low-density amorphous structure of InGaZnO$_4$ at 5.53 grams per cubic centimetre, H atom (neighbours Ga at 1.58 Å (which has 3 O), In at 2.35 Å (4 O); nearest O at 2.51 and 2.53 Å) at an O vacancy holding one H (charge +1; as H on metal; the missing O was bonded to 1 In, 2 Ga and 1 Zn; nearest metals Ga at 1.7 Å, In at 2.5 Å, Ga at 2.6 Å, Zn at 2.7 Å and Ga at 3.4 Å) / LAK on r2SCAN geometries (remark: such values missed their lab check, which had only other elements; a learned potential made the glass) / ²H QCC (C_Q) 0.068 MHz / quadrupolar asymmetry parameter η$_Q$ 0.29